Simulation summary

- monoclinic CuIrS2 [P2_1/m], (010) facet, film thickness 12.5 Å: vdW-DF2 (remark: doubtful: it includes the strain energy of another functional's geometry) surface energy per unit area 0.89 J/m2
- hexagonal VWRh6 [P-6m2], neutral interstitial C (C_{i}), 24 atoms per supercell, pure elements as reference: hybrid DFT (HSE06) (remark: doubtful: it includes the strain energy of another functional's geometry) formation energy E_f 1.50 eV
- trigonal Mg2CdZnSe4 [P3m1], (11-20) facet, film thickness 6.3 Å: DFT-PBEsol electron affinity 3.64 eV
- triclinic Sr2Ca3IrPd [P-1]: PET-MAD-S 1.6 (machine-learned potential) arithmetic mean of the Voigt and Reuss shear moduli 13.72 GPa, VRH Young's modulus 35.42 GPa, ω_max(Γ) of the simulation cell 218.9 cm^-1, energy relative to the composition-weighted average of Sr2Ca3Ir2 and Sr2Ca3Pd2 in their C2/m forms -10.43 meV atom⁻¹, Poisson's ratio νH in the Hill approximation 0.291, longitudinal wave velocity of the polycrystalline aggregate 3.187 km/s
- HfTiSi [Pnma], (010) surface, 7.3 Å film: hybrid DFT (HSE06) vacuum work function 3.75 eV
- cubic ScWF6 [Fm-3m], neutral interstitial Li (Li_{i}), 32 atoms per supercell, pure elements as reference: DFT-PBEsol formation energy E_f 0.57 eV
- hexagonal La3Au2Ag3 [P-62m], (10-10) facet, film thickness 12.9 Å: r2SCAN+SOC (remark: doubtful) DOS within ~0.2 eV of EF 0.847 states/eV per atom
- orthorhombic La2STe2 [Cmc2_1], Sb replacing Te (Sb_{Te}) (10-fold site), substituted fraction x = 1/12: DFT (LDA) computed energy separation between the highest filled and lowest empty states 0.251 eV
- tetragonal La8Ir5Ni [I-4], neutral Ir vacancy (V_{Ir}) (site 1 of 2), 28 atoms per supercell, pure elements as reference: r2SCAN+rVV10 (remark: doubtful: it includes the strain energy of another functional's geometry) formation energy E_f 1.11 eV
- tetragonal Sc2CoNiGa10 [P4/mmm], neutral Sc vacancy (V_{Sc}), calculated in a cell of 28 atoms: DFT (r2SCAN) DOS within ~0.4 eV of EF 0.322 states/eV per atom
- Ni2In3 [P-3m1], Pt substituting for Ni, 1 in 12: DFT (r2SCAN) unit-cell parameter a 4.396 angstrom, length of lattice vector c 5.328 angstrom, average bond length at the dopant site (11 nearest neighbors) 2.819 angstrom, change in cell volume per atom 1.346 %
- rhombohedral MgRh2Bi4 [R-3m], (10-11) facet, film thickness 3.9 Å: DFT-PBEsol DOS within ~0.2 eV of EF 0.853 states/eV per atom
- monoclinic RhSbS3 [P2_1/m]: PET-MAD-S 1.6+D3(BJ) (machine-learned potential) arithmetic mean of the Voigt and Reuss shear moduli 25.21 GPa, VRH Young's modulus 64.12 GPa, Poisson's ratio νH in the Hill approximation 0.272
- Zr2InN MAX phase, Cd replacing In (Cd_{In}), substituted fraction x = 1/8: HSEsol DOS within ~0.4 eV of EF 0.320 states/eV per atom
- tetragonal MgNb2Rh3 [P4/mmm]: hybrid DFT (HSE06) DOS within ~0.2 eV of EF 0.677 states/eV per atom
- tetragonal SrMgTiPt2 [I-4m2], (100) facet, film thickness 8.5 Å: r2SCAN+SOC vacuum work function 3.32 eV